DFT results

An O atom (bonded to 3 In and 1 Zn; 2.82 Å from the defect) at an O vacancy holding one H (charge -1; as H on metal; the missing O was bonded to 1 In and 2 Zn; nearest metals Zn at 1.9 Å, In at 2.2 Å, Zn at 2.4 Å, Ga at 3.0 Å and Zn at 3.5 Å) in InGaZnO4 in the amorphous phase was studied in r2SCAN (remark: such values missed their lab check; a learned potential made the glass; metals trap two of the electrons, and in HSE06 such forms are almost never as stable as charge +1), where its ¹⁷O quadrupole coupling constant (C_Q) equals 3.13 MHz and its asymmetry parameter of the nuclear quadrupole interaction equals 0.53.